Calculated properties

[Mn(OH)$_3$(H$_2$O)$_3$]⁰(aq), octahedral, quintet; B3LYP-D4/C-PCM with 12 explicit outer waters; average Mn–O(hydroxide) bond length: 1.898 Å; average manganese–water bond length: 2.269 Å; average hydrogen-bond number ⟨N$_{HB}$⟩ (donor: solute, acceptor: outer waters): 9; average number of solute–outer water hydrogen bonds with the solute as acceptor: 5.5